one-shot HSE06 on r2SCAN+rVV10 orbitals and geometries gives a free-standing brookite TiO2 nanosheet with (001) faces and 6 cation layers (planes indexed using lattice constants 9.2, 5.4, 5.1 Å, after adsorption of 3 H2O on each face of the 50 Å² cell) (remark: not checked against measurements; these methods wrongly put other TiO2 phases below rutile) a formation energy from bulk rutile (P42/mnm) and free H2O molecules at 0 K of -20.3 meV per cation and a ΔE_bulk of the parent crystal vs. rutile (P42/mnm) of -42.7 meV per cation.